Relaxed structures from a DFT study of Nb on Hf's site in a stack of monoclinic HfO2(010) between Mo(110) electrodes with 5.6 more O per nm²

They can include metastable forms and reference structures, such as a clean host or a free molecule. Learned potentials proposed many of the starting structures, and made any amorphous part.

A periodic cell (Hf55Mo75NbO124, net moment 0.9 μB), relaxed in r2SCAN:
255
Lattice="10.59 0 0 -1.6816 10.0883 0 -0.1836 -0.7258 30.254" pbc="T T T"
Mo 4.974 2.487 0.047
Mo 7.859 5.644 0.007
Mo 7.559 0.495 0.104
Mo 7.631 3.088 0.088
Mo -0.209 3.836 0.122
Mo -0.066 6.46 0.07
Mo 8.113 8.35 0.066
Mo 0.189 9.115 0.113
Mo 6.173 1.388 2.147
Mo 3.748 3.439 2.136
Mo 3.99 6.124 2.122
Mo 4.221 8.79 2.115
Mo 0.768 0.046 2.161
Mo 3.476 0.723 2.167
Mo 8.956 2.095 2.239
Mo 1.02 2.717 2.174
Mo 6.444 4.108 2.241
Mo 9.13 4.778 2.243
Mo 1.292 5.449 2.219
Mo 6.659 6.786 2.212
Mo -1.183 7.422 2.224
Mo 1.524 8.103 2.206
Mo 6.983 9.496 2.151
Mo 7.412 0.411 4.384
Mo 10.11 1.072 4.397
Mo 2.25 1.752 4.381
Mo 4.945 2.421 4.371
Mo 7.661 3.102 4.387
Mo -0.201 3.77 4.431
Mo 2.512 4.46 4.385
Mo 5.19 5.108 4.403
Mo 7.924 5.781 4.432
Mo 0.047 6.448 4.437
Mo 2.772 7.143 4.402
Mo 5.476 7.8 4.389
Mo 8.193 8.477 4.428
Mo 0.303 9.137 4.417
Mo 3.024 9.813 4.366
Mo 6.204 1.388 6.517
Mo 1.063 2.771 6.545
Mo 0.773 0.039 6.65
Mo 3.499 0.751 6.589
Mo 8.917 2.067 6.61
Mo 3.729 3.444 6.644
Mo 6.405 4.094 6.566
Mo 9.169 4.777 6.629
Mo 6.676 6.782 6.622
Mo 1.525 8.14 6.627
Mo 4.249 8.819 6.611
Mo 6.958 9.45 6.625
Mo 1.273 5.465 6.667
Mo 3.968 6.135 6.66
Mo -1.197 7.431 6.686
Mo 3.062 9.845 8.644
Mo 10.205 1.297 8.678
Mo 5.029 2.374 8.723
Mo 7.583 2.948 8.697
Mo 7.863 5.635 8.74
Mo 0.257 9.196 8.736
Mo 7.406 0.393 8.838
Mo 2.248 1.734 8.79
Mo 2.416 4.31 8.825
Mo 5.279 5.108 8.839
Mo -0.201 3.906 8.865
Mo 0.076 6.547 8.947
Mo 2.702 7.24 8.888
Mo 5.456 7.78 8.852
Mo 8.005 8.436 8.91
O 9.327 0.092 9.988
O 3.553 5.453 10.066
O 9.423 5.418 10.214
O -0.924 8.136 10.231
O -0.249 2.531 10.546
O 2.391 2.906 10.548
O 4.071 7.909 10.542
O 2.135 0.256 10.628
O 6.525 5.267 10.614
O 6.808 7.861 10.588
O 5 2.782 10.698
O 7.756 2.941 10.694
O 1.372 7.11 10.655
O 7.017 0.361 10.938
Hf 8.799 1.412 11.543
Hf 3.646 1.477 11.513
Hf 8.051 6.425 11.536
Hf 2.927 6.444 11.749
Hf 0.299 8.675 11.9
Hf 0.966 3.429 11.974
Hf 6.331 3.63 11.992
Hf 5.473 8.736 11.987
O 2.074 9.71 12.49
O 2.614 4.681 12.638
O 7.196 9.78 12.698
O 7.967 4.799 12.751
O -1.174 7.354 12.884
O -0.411 2.239 13.06
O 2.254 2.19 13.055
O 4.889 2.288 13.126
O 6.763 7.3 13.127
O 4.125 7.379 13.102
O 7.549 2.291 13.162
O 1.493 7.351 13.176
O 0.067 4.746 13.32
O 5.3 4.817 13.357
O -0.646 9.753 13.402
O 6.293 -0.307 13.566
Hf 3.675 3.691 14.128
Hf 8.974 3.686 14.126
Hf 8.173 8.7 14.082
Hf 2.869 8.771 14.169
Hf 0.159 6.436 14.536
Hf 0.977 1.358 14.582
Hf 6.269 1.435 14.605
Hf 5.471 6.464 14.59
O 9.859 0.33 15.235
O 4.497 0.398 15.242
O 3.71 5.417 15.237
O 9.034 5.399 15.246
O 2.398 2.792 15.582
O 7.711 2.815 15.644
O -1.042 7.829 15.639
O 6.895 7.854 15.621
O -0.233 2.798 15.677
O 5.041 2.839 15.726
O 1.593 7.863 15.651
O 4.239 7.851 15.709
O 1.079 5.397 16.011
O 6.374 5.385 16.05
O 1.887 0.361 16.087
O 7.186 0.383 16.101
Hf 3.625 1.44 16.749
Hf 8.938 1.412 16.719
Hf 2.807 6.471 16.724
Hf 8.101 6.458 16.714
Hf 1.047 3.677 17.143
Hf 0.223 8.701 17.15
Hf 6.352 3.657 17.193
Hf 5.524 8.731 17.168
O 3.638 -0.313 17.833
O 8.952 -0.323 17.821
O 2.789 4.725 17.812
O 8.085 4.721 17.831
O -0.371 2.288 18.197
O 4.919 2.28 18.227
O -1.206 7.336 18.18
O 4.084 7.354 18.216
O 7.577 2.249 18.295
O 2.267 2.298 18.271
O 1.443 7.325 18.284
O 6.738 7.325 18.279
O 0.146 4.731 18.636
O 1.008 -0.326 18.666
O 6.295 -0.292 18.666
O 5.432 4.744 18.652
Hf 3.705 3.694 19.315
Hf 8.996 3.677 19.307
Hf 2.871 8.734 19.31
Hf 8.168 8.724 19.31
Hf 0.995 1.412 19.743
Hf 0.16 6.458 19.748
Hf 5.446 6.477 19.748
Nb 6.286 1.416 19.779
O 4.576 0.41 20.402
O 9.855 0.371 20.415
O 3.702 5.433 20.41
O 9.001 5.423 20.398
O 2.425 2.813 20.794
O 7.708 2.806 20.78
O 1.591 7.875 20.79
O 6.878 7.874 20.788
O -0.225 2.818 20.861
O 5.062 2.82 20.861
O -1.056 7.853 20.865
O 4.231 7.865 20.892
O 1.921 0.377 21.246
O 7.206 0.395 21.23
O 1.069 5.422 21.241
O 6.356 5.429 21.236
Hf 3.645 1.433 21.912
Hf 8.953 1.442 21.902
Hf 2.803 6.485 21.917
Hf 8.096 6.483 21.893
Hf 1.071 3.668 22.332
Hf 6.357 3.689 22.319
Hf 0.233 8.724 22.336
Hf 5.51 8.728 22.349
O 3.65 -0.299 23.03
O 8.935 -0.292 23.015
O 2.808 4.736 22.997
O 8.1 4.74 22.965
O -0.345 2.282 23.377
O 4.929 2.296 23.371
O 7.581 2.299 23.419
O 1.438 7.341 23.43
O 6.726 7.343 23.434
O -1.209 7.357 23.381
O 4.077 7.355 23.427
O 2.292 2.291 23.476
O 6.265 -0.292 23.813
O 0.165 4.737 23.806
O 5.451 4.734 23.825
O 1.033 -0.303 23.851
Hf 3.705 3.689 24.483
Hf 9.007 3.704 24.455
Hf 2.877 8.771 24.531
Hf 8.19 8.76 24.471
Hf 6.278 1.456 24.91
Hf 0.17 6.447 24.907
Hf 5.463 6.457 24.936
Hf 1.037 1.405 24.991
O 3.737 5.372 25.631
O 9.013 5.435 25.569
O 9.959 0.326 25.687
O 4.614 0.37 25.728
O 7.686 2.881 25.888
O 1.605 7.811 25.917
O 6.938 7.876 25.909
O -0.262 2.819 25.985
O 5.083 2.832 26.01
O 2.385 2.884 25.992
O -1.015 7.863 26.082
O 4.259 7.785 26.178
O 7.302 0.343 26.259
O 1.037 5.416 26.433
O 6.405 5.482 26.417
O 2.093 0.369 26.474
Hf 8.883 1.524 27.037
Hf 2.79 6.373 27.124
Hf 8.166 6.511 27.125
Hf 3.686 1.676 27.152
Hf 0.307 8.658 27.433
Hf 5.689 8.765 27.375
Hf 6.422 3.748 27.516
Hf 0.875 3.622 27.584
O 8.085 4.838 28.227
O 7.392 2.19 28.319
O 8.708 -0.087 28.385
O 1.979 7.806 28.445
O -0.459 2.241 28.49
O 2.168 2.35 28.514
O 4.725 3.064 28.502
O 2.147 4.948 28.537
O 6.807 7.389 28.485
O -0.879 7.209 28.64
O 3.943 0.483 28.836
O 4.217 6.071 28.828
O 1.101 -0.27 28.927
O 4.498 8.797 29.03
Mo 9.923 0.383 30.074
Mo 2.12 1.011 30.207
Mo 2.182 3.667 30.235
Mo 5.017 4.465 30.168
Mo 2.483 6.349 30.168
Mo 5.39 7.074 30.176
Mo 2.665 9.001 30.188

A periodic cell (Hf55Mo75NbO124, net moment 1 μB), relaxed in HSE06:
255
Lattice="10.59 0 0 -1.6816 10.0883 0 -0.1836 -0.7258 30.254" pbc="T T T"
Mo 7.86 5.656 0.033
Mo 7.589 0.501 0.118
Mo 4.971 2.497 0.078
Mo 7.636 3.089 0.109
Mo -0.061 6.48 0.1
Mo 8.106 8.331 0.085
Mo 0.18 9.131 0.144
Mo -0.179 3.837 0.151
Mo 3.755 3.442 2.143
Mo 4.001 6.121 2.132
Mo 4.222 8.793 2.122
Mo 0.777 0.048 2.167
Mo 3.481 0.723 2.178
Mo 6.176 1.389 2.153
Mo 8.962 2.093 2.249
Mo 1.019 2.716 2.193
Mo 9.138 4.778 2.245
Mo 1.3 5.455 2.234
Mo 6.661 6.784 2.232
Mo -1.173 7.417 2.229
Mo 1.527 8.101 2.218
Mo 6.992 9.497 2.152
Mo 6.459 4.104 2.254
Mo 7.414 0.412 4.39
Mo 10.106 1.074 4.397
Mo 2.254 1.756 4.388
Mo 4.952 2.422 4.37
Mo 7.666 3.108 4.381
Mo -0.197 3.765 4.432
Mo 2.516 4.467 4.385
Mo 5.194 5.104 4.404
Mo 7.933 5.779 4.431
Mo 0.049 6.446 4.433
Mo 2.782 7.151 4.403
Mo 5.484 7.797 4.386
Mo 8.202 8.479 4.432
Mo 0.305 9.135 4.418
Mo 3.03 9.813 4.359
Mo 6.212 1.388 6.502
Mo 1.071 2.765 6.534
Mo 3.513 0.751 6.583
Mo 8.922 2.071 6.605
Mo 3.739 3.44 6.638
Mo 6.413 4.094 6.557
Mo 9.178 4.78 6.622
Mo 1.288 5.458 6.645
Mo 6.679 6.78 6.605
Mo 1.531 8.141 6.615
Mo 4.249 8.826 6.612
Mo 6.963 9.448 6.619
Mo 0.778 0.041 6.652
Mo 3.979 6.13 6.653
Mo -1.19 7.43 6.67
Mo 3.074 9.846 8.615
Mo 10.185 1.307 8.657
Mo 5.043 2.374 8.703
Mo 7.583 2.944 8.684
Mo 7.87 5.631 8.715
Mo 0.27 9.201 8.701
Mo 7.424 0.408 8.814
Mo 2.255 1.744 8.764
Mo -0.202 3.908 8.831
Mo 2.435 4.307 8.792
Mo 5.285 5.109 8.819
Mo 5.475 7.769 8.835
Mo 0.086 6.562 8.925
Mo 2.703 7.234 8.867
Mo 7.998 8.433 8.885
O 9.316 0.082 9.946
O 3.558 5.464 10.026
O 9.427 5.431 10.166
O -0.897 8.139 10.159
O -0.255 2.531 10.514
O 2.383 2.911 10.52
O 4.072 7.913 10.497
O 2.144 0.255 10.593
O 6.533 5.266 10.574
O 1.377 7.104 10.621
O 6.807 7.859 10.559
O 4.995 2.778 10.672
O 7.747 2.943 10.675
O 7.027 0.361 10.905
Hf 8.792 1.414 11.509
Hf 3.632 1.483 11.485
Hf 8.041 6.414 11.513
Hf 2.928 6.444 11.718
Hf 0.959 3.435 11.943
Hf 0.301 8.681 11.868
Hf 6.325 3.627 11.968
Hf 5.476 8.743 11.958
O 2.057 9.718 12.476
O 2.606 4.687 12.614
O 8.87 -0.304 12.675
O 7.957 4.799 12.73
O -1.18 7.365 12.844
O -0.415 2.249 13.035
O 2.244 2.204 13.032
O 4.882 2.297 13.105
O 7.542 2.298 13.142
O 6.759 7.307 13.102
O 1.489 7.358 13.149
O 4.122 7.385 13.072
O 0.057 4.747 13.299
O 5.289 4.82 13.333
O -0.655 9.756 13.374
O 6.279 -0.304 13.537
Hf 3.671 3.696 14.112
Hf 8.971 3.686 14.11
Hf 8.173 8.705 14.059
Hf 2.868 8.773 14.149
Hf 0.159 6.432 14.52
Hf 0.973 1.357 14.563
Hf 6.265 1.432 14.587
Hf 5.468 6.462 14.573
O 9.865 0.328 15.221
O 4.506 0.393 15.236
O 3.714 5.417 15.226
O 9.039 5.398 15.232
O 2.398 2.786 15.569
O 7.71 2.809 15.63
O -1.041 7.821 15.62
O 6.896 7.846 15.605
O 1.593 7.855 15.636
O -0.234 2.789 15.665
O 5.041 2.83 15.713
O 4.24 7.844 15.695
O 1.084 5.396 15.996
O 6.379 5.384 16.033
O 1.893 0.359 16.068
O 7.196 0.379 16.078
Hf 3.622 1.437 16.741
Hf 8.934 1.41 16.712
Hf 2.804 6.468 16.717
Hf 8.097 6.455 16.703
Hf 1.046 3.679 17.137
Hf 0.221 8.704 17.14
Hf 6.351 3.657 17.186
Hf 5.522 8.736 17.159
O 3.624 -0.312 17.831
O 8.942 -0.322 17.818
O 2.779 4.726 17.812
O 8.075 4.724 17.829
O -0.374 2.295 18.193
O 4.914 2.288 18.222
O -1.211 7.343 18.172
O 4.079 7.361 18.211
O 2.263 2.304 18.267
O 7.574 2.257 18.285
O 1.438 7.332 18.279
O 6.732 7.334 18.274
O 6.279 -0.285 18.648
O 0.135 4.732 18.629
O 5.421 4.746 18.644
O 0.996 -0.324 18.658
Hf 3.707 3.694 19.316
Hf 8.992 3.676 19.306
Hf 2.87 8.741 19.309
Hf 8.167 8.726 19.308
Hf 0.992 1.409 19.744
Hf 0.156 6.454 19.748
Hf 5.443 6.474 19.748
Nb 6.28 1.41 19.78
O 4.582 0.405 20.413
O 9.86 0.368 20.423
O 3.71 5.43 20.419
O 9.006 5.42 20.405
O 2.424 2.805 20.798
O 7.707 2.799 20.783
O 1.591 7.866 20.795
O 6.877 7.866 20.792
O -0.226 2.809 20.868
O 5.063 2.807 20.866
O -1.056 7.844 20.872
O 4.232 7.858 20.896
O 1.926 0.372 21.248
O 7.208 0.399 21.238
O 1.073 5.419 21.244
O 6.364 5.427 21.236
Hf 3.642 1.428 21.918
Hf 8.947 1.44 21.91
Hf 2.799 6.48 21.924
Hf 8.093 6.479 21.902
Hf 1.068 3.67 22.343
Hf 6.358 3.688 22.323
Hf 0.232 8.725 22.347
Hf 5.508 8.733 22.355
O 3.64 -0.299 23.047
O 8.927 -0.292 23.029
O 2.796 4.736 23.012
O 8.091 4.741 22.984
O -0.352 2.29 23.395
O 4.925 2.299 23.384
O 7.577 2.306 23.432
O 1.433 7.346 23.448
O 6.721 7.35 23.447
O -1.213 7.363 23.399
O 4.071 7.361 23.439
O 2.286 2.296 23.487
O 6.258 -0.294 23.829
O 0.157 4.737 23.822
O 5.44 4.734 23.83
O 1.026 -0.303 23.867
Hf 3.704 3.687 24.495
Hf 9.005 3.703 24.475
Hf 2.873 8.772 24.548
Hf 8.187 8.764 24.487
Hf 6.275 1.452 24.928
Hf 0.167 6.442 24.931
Hf 5.459 6.452 24.947
Hf 1.037 1.399 25.014
O 3.742 5.366 25.649
O 9.02 5.431 25.598
O 9.962 0.325 25.708
O 4.619 0.367 25.754
O 7.687 2.87 25.909
O 1.608 7.8 25.945
O 6.936 7.875 25.932
O -0.262 2.811 26.023
O 5.081 2.825 26.034
O 2.391 2.865 26.008
O -1.012 7.851 26.122
O 4.263 7.772 26.201
O 7.301 0.344 26.287
O 6.412 5.479 26.428
O 2.099 0.357 26.501
O 1.039 5.412 26.463
Hf 8.88 1.518 27.068
Hf 2.794 6.361 27.147
Hf 8.153 6.509 27.146
Hf 3.681 1.677 27.179
Hf 5.683 8.763 27.402
Hf 6.417 3.749 27.544
Hf 0.316 8.648 27.47
Hf 0.865 3.626 27.628
O 7.41 2.214 28.349
O 8.06 4.852 28.264
O 8.691 -0.088 28.418
O -0.45 2.202 28.54
O 2.167 2.355 28.541
O 4.73 3.055 28.534
O 6.802 7.395 28.51
O 2.008 7.793 28.474
O 2.166 4.937 28.561
O -0.878 7.221 28.7
O 3.917 0.492 28.896
O 4.224 6.057 28.881
O 1.122 -0.27 28.962
O 4.512 8.792 29.078
Mo 9.928 0.402 30.08
Mo 2.146 1.016 30.216
Mo 2.165 3.665 30.248
Mo 5.019 4.482 30.197
Mo 2.478 6.356 30.175
Mo 5.406 7.074 30.199
Mo 2.666 8.999 30.214
